DFT results

compound, space group, method, density [g/cm3], decomposition energy ΔEd (compound minus competing phases) [meV per atom], cohesive energy Ec [eV/atom], DOS at the Fermi level [per eV per atom]
Ba2Ge, "P4/nmm, no. 129", DFT-r2SCAN, 4.79, 68, 3.22, 0.01